A C atom (in CO; bonded to O, and to 3 Mo of the surface) of the adsorbed product of the step Ru(dmbd)(CO)3 → Ru(dmbd)(CO)2* + CO* (dmbd = 2,3-dimethylbutadiene) on bare Mo(110) (coverage 0.89 per nm²) was studied in r2SCAN+rVV10 (remark: the product may have lower forms), where its carbon–oxygen bond length equals 1.28 angstrom, its shortest C–Mo bond length to the surface equals 1.97 angstrom, its longest C–Mo bond length to the surface equals 2.36 angstrom and its Δz above the uppermost heavy atom of the adsorbate-free surface equals 1.4 angstrom.
Within r²SCAN, C on O's site in a stack of amorphous HfO2 between TaN(001) electrodes (2.1 Å from the terminating plane of the electrode at interface 1, local bonding 3 Hf + 1 Ta, density per area 8.0×10¹³ cm⁻²) (remark: one site in one model) is found to have a change in the electrode's Bader electron count caused by the defect of 0.02, a minimum bond length at the C atom (C–Ta bond) of 2.06 angstrom and a Bader charge of the C atom of -1.86 e.
Within r2SCAN + dilute-defect thermodynamics, Zr on Al's site in Zr3Al [Pm-3m] (remark: not checked against measurements) is found to have an apparent defect formation energy at 300 °C, stoichiometric composition of 0.86 eV, an Arrhenius formation energy at 300 °C in Al-rich material (0.2 at.% excess Al) of 1.72 eV and an Arrhenius formation energy at 300 °C in Zr-rich material (0.2 at.% excess Zr) of 0.00 eV.
Within r2SCAN+rVV10//rev-vdW-DF2, Al(CH3)3 adsorbed on Al/Sc-terminated Al3Sc(111) precovered with 2.5 acac per nm² (2.03 nm² cell, acac: acetylacetonate) (remark: the same calculation in rev-vdW-DF2 missed its lab check on clean surfaces; the layer rearranges into a higher form than its reference, and a lower one may exist; the clean surface's cell may differ in width) is found to have a change in adsorption energy relative to the clean surface (positive = weaker binding) of 0.26 eV.
Within LAK, CaCdPb [P-62m] (r2SCAN structure) is found to have a Sharvin conductance per unit area through the (0001) plane of 0.0836 ×10¹⁵ S/m², a Sharvin conductance per unit area through the (10-10) plane of 0.105 ×10¹⁵ S/m², a Sharvin conductance per unit area through the (11-20) plane of 0.105 ×10¹⁵ S/m² and a Sharvin conductance per unit area through the (10-11) plane of 0.0982 ×10¹⁵ S/m².
Within r2SCAN+rVV10, one Kr atom on free-standing graphene with a six-atom hole (one ring) (activated complex for permeation) is found to have a vertical distance from the central plane of the sheet of 0.01 angstrom, a lateral offset from the center of the defect of 0.00 angstrom, a Bader charge on Kr of 0.07 e, a nearest-neighbor distance from guest Kr to sheet C of 2.94 angstrom, an aperture expansion (mean in-plane nearest-neighbor displacement away from the guest) of 0.02 angstrom and a maximum atomic displacement in the sheet of 0.02 angstrom.
An interstitial Mn atom (Mn_i) in ferroelectric orthorhombic ZrO2 was studied in DD-RSH-CAM (remark: this charge state isn't settled), where its r_min(Mn–O), charge state q = -1 equals 1.98 angstrom, its r_min(Mn–O), charge state q = -2 equals 1.98 angstrom and its r_min(Mn–O), charge state q = -3 equals 2.09 angstrom.
the gas-phase dissociation SnMeBr⁻ → SnMe⁻ + Br was studied in ωB97M-V//ωB97X-D3(BJ) (remark: not checked against measurements), where its dissociation energy (T = 0 K) equals 3.80 eV.
the water-solvated [WO2(C2HO4)(C2H2O4)(OH)(H2O)] complex (distorted octahedral, singlet, ligand bound by 2 carboxyl O, protonated at carboxyl O ×3; ligand, in any protonation state: oxalate) was studied in B3LYP-D4/C-PCM with no outer waters, where its O-H bond distance (most positive H) equals 0.978 angstrom, its zero-point vibrational energy equals 348.6 kJ mol⁻¹ and its coordination number of the W center equals 6.
An In atom (bonded to 6 O; 3.23 Å from the defect) at an O vacancy holding one H (charge -1; as H on metal; the missing O was bonded to 1 In and 2 Ga; nearest metals Ga at 1.6 Å, In at 1.6 Å, Ga at 2.2 Å, In at 3.1 Å and Ga at 3.6 Å) in InGaZnO4 quenched into the amorphous state at 3 K ps⁻¹ was studied in r²SCAN (remark: not checked against measurements; a learned potential made the glass; metals trap two of the electrons, and in HSE06 such forms are almost never as stable as charge +1; without the cell's charged background, about 0.2 eV higher per unit of positive charge; with the core hole its sign may differ), where its initial-state In 1s core-level shift (CLS) from the mean In binding energy in the defect-free film equals -0.33 eV and its initial-state chemical shift of the In 1s XPS binding energy from the same atom's defect-free value equals -0.05 eV.
Within transition-state theory on r2SCAN+rVV10, HfCl4 adsorbed on a full inhibitor layer of pyridine (bound by pyridine → pyridine*; 2.5 per nm²), less one molecule per cell, on bare (0001) face of ruthenium (10 Pa gas pressure, 1.57 nm² cell) (remark: not checked against measurements; with estimated vibrations) is found to have a log10 θ_mol,eq (fractional, non-reactive) at 250 °C of 0.0.
A C atom (in C2H5; bonded to 2 H and C, and to Si of the surface) of reacted AlEt3 (split into C4H10Al (on O) and C2H5 (on Si)) on a-SiO2 with OH coverage of 4.1 nm⁻² (at a coverage of 0.69/nm²) was studied in PBEsol ΔSCF on r2SCAN+rVV10 geometries (remark: its lab check passed, but had no case like this; one small patch, and a learned potential made the glass; the surface is metastable, as it has a lower form; other products may be lower), where its C 1s binding energy (referenced to the vacuum level of the adsorbate-free surface, calibrated to one measured line) equals 289.99 eV.